First-principles data

the reaction HCOOH* → HCOO* + H* on Mo(110) precovered with 5.3 Br per nm², 1.12 nm² cell by harmonic transition-state theory on optB88-vdW//rev-vdW-DF2 (remark: the same calculation in rev-vdW-DF2 missed its lab check on clean surfaces' barriers; the layer rearranges into a higher form than its reference, and a lower one may exist; any barrier to entering the layer is left out) -> log10 of the reaction probability per collision from the gas (300 °C, if the layer doesn't block it) 0.0
reaction Ru(EtCp)(dmpd)* → Ru(cyclo[C(CHCH3)CHCHCHCH])(dmpd)* + H* on Ru(0001) precovered with 7.5 NH per nm², 1.59 nm² cell, dmpd: 2,4-dimethylpentadienyl by harmonic transition-state theory on rev-vdW-DF2 (remark: this method missed its lab check on clean surfaces' barriers; any barrier to entering the layer is left out; may be too fast, as any rise to the separated fragments isn't counted) -> log10 of the reaction probability per collision from the gas (300 °C, if the layer doesn't block it) -4.8